At the r2SCAN+rVV10//rev-vdW-DF2 level, the reaction CH2CH* → C2H2* + H* on Al/Ni-terminated NiAl(110) (remark: not checked against measurements) shows a reaction energy with each species adsorbed separately of -0.47 eV.